Compound	Space group	Case	Method	Mean distance to the closest neighbouring atom [Å]	Mean distance d<sub>avg</sub> of the 12 nearest atoms from the Pb site [Å]
SrPbTi<sub>2</sub>O<sub>6</sub>	Fm-3m, cubic	at the lattice parameters of BaSrTi<sub>2</sub>O<sub>6</sub>	DFT (PBEsol)	2.135	2.788